Calculated properties

La4IrZn3 (space group P4/mmm) by DFT (r2SCAN) -> average volume per atom 25.7 A^3/atom
indium monoiodide (space group Cmcm) by r2SCAN+SOC -> thermoelectric power of the undoped crystal at 600 K -27 μV/K